{"formula": "HfO2", "sg": "No. 11", "measured": "HfO2 (phase not stated): density 10.2 g/cm³, cohesive energy 7.98 eV per atom (atomization enthalpy at 298 K, from measured heats, thermochemical cycle)", "xc": "r2SCAN+rVV10", "density [g/cm^3]": 10.17, "cohesive energy [eV/atom]": 7.96}
{"formula": "GaMoNbO7", "sg": "No. 9", "xc": "r2SCAN+rVV10", "density [g/cm^3]": 5.44, "energy relative to competing phases [meV per atom]": 27, "cohesive energy [eV/atom]": 5.96}
{"formula": "In2O5Sn2", "sg": "No. 12", "xc": "r2SCAN+rVV10", "density [g/cm^3]": 5.97, "energy relative to competing phases [meV per atom]": 356, "cohesive energy [eV/atom]": 4.30}
{"formula": "O7SSrTa", "sg": "No. 8", "xc": "r²SCAN", "density [g/cm^3]": 5.35, "energy relative to competing phases [meV per atom]": 120, "cohesive energy [eV/atom]": 5.68}
{"formula": "Al2O8P2", "sg": "No. 44", "measured": "Al2O8P2 (berlinite, P3121): density 2.618 g/cm³ (calculated from X-ray cell)", "xc": "r²SCAN", "density [g/cm^3]": 1.74, "energy relative to competing phases [meV per atom]": 108, "cohesive energy [eV/atom]": 5.81}
{"formula": "B2GaPt2", "sg": "No. 194", "xc": "r²SCAN", "density [g/cm^3]": 11.98, "energy relative to competing phases [meV per atom]": 296, "cohesive energy [eV/atom]": 5.39, "N(E_F) [per eV per atom]": 0.32}
{"formula": "NaO6ReSi", "sg": "No. 14", "xc": "r²SCAN", "density [g/cm^3]": 4.20, "energy relative to competing phases [meV per atom]": 40, "cohesive energy [eV/atom]": 5.66}
{"formula": "NbSrTe5W", "sg": "No. 11", "xc": "r²SCAN", "density [g/cm^3]": 6.79, "energy relative to competing phases [meV per atom]": 84, "cohesive energy [eV/atom]": 4.12, "N(E_F) [per eV per atom]": 0.12}
{"formula": "MgPdTe", "sg": "No. 216", "xc": "r2SCAN+rVV10", "density [g/cm^3]": 6.75, "energy relative to competing phases [meV per atom]": 28, "cohesive energy [eV/atom]": 3.66, "N(E_F) [per eV per atom]": 0.03}
{"formula": "Ca3Ru", "sg": "R-3m", "xc": "r²SCAN", "density [g/cm^3]": 2.56, "energy relative to competing phases [meV per atom]": 126, "cohesive energy [eV/atom]": 3.01, "N(E_F) [per eV per atom]": 0.69}
{"formula": "CoMnFeCrN4", "sg": "P4/nmm", "xc": "r²SCAN", "density [g/cm^3]": 6.62, "energy relative to competing phases [meV per atom]": 148, "cohesive energy [eV/atom]": 4.68, "N(E_F) [per eV per atom]": 0.30}
{"formula": "Hg4LiSbTe3", "sg": "No. 215", "xc": "r2SCAN+rVV10", "density [g/cm^3]": 7.66, "energy relative to competing phases [meV per atom]": 71, "cohesive energy [eV/atom]": 1.87, "N(E_F) [per eV per atom]": 0.01}
{"formula": "Y2Si", "sg": "Pmma", "xc": "r²SCAN", "density [g/cm^3]": 4.41, "energy relative to competing phases [meV per atom]": 33, "cohesive energy [eV/atom]": 4.97, "N(E_F) [per eV per atom]": 0.58}
{"formula": "CN3Ta", "sg": "No. 12", "xc": "r2SCAN+rVV10", "density [g/cm^3]": 5.27, "energy relative to competing phases [meV per atom]": 299, "cohesive energy [eV/atom]": 6.50}
{"formula": "Ag4ZnS3", "sg": "P21", "xc": "r2SCAN+rVV10", "density [g/cm^3]": 6.62, "energy relative to competing phases [meV per atom]": 55, "cohesive energy [eV/atom]": 3.22}
{"formula": "Ir2O3", "sg": "No. 6", "xc": "r²SCAN", "density [g/cm^3]": 12.92, "energy relative to competing phases [meV per atom]": 72, "cohesive energy [eV/atom]": 5.34, "N(E_F) [per eV per atom]": 0.55}